According to HSE06, a substitutional Ga atom complexed with a Cr interstitial defect in Si (remark: shallow levels aren't counted) has a highest stable charge of 1 e and a lowest stable charge of 0 e.

At the HSE06 level, In-site Al complexed with In-site Ga in bixbyite In2O3 (remark: shallow levels aren't counted) shows a highest stable charge of 1 e and a lowest stable charge of 0 e.